## AgHgF3 in R3c
HSE06 results
calculated least direct gap: 1.65 eV
calculated band gap with spin-orbit coupling: 1.48 eV
calculated least direct gap with spin-orbit coupling: 1.48 eV

## tetragonal V2Ir3Al in P4/mmm, no. 123
r2SCAN results
log moment slope with log volume: 6.00
hydrostatic bulk modulus: 257 GPa

## cubic Ra2YIrO6 in Fm-3m, no. 225
r2SCAN results
absorption of a small sphere in water (400 to 700 nm): 10 μm²/μm³
absorption of a small sphere in water (700 to 1350 nm): 0.71 μm²/μm³

## C13H18Cl2FeN4O in P1
r2SCAN+rVV10 results
hole mass (at 5° from [011]): 33 m_e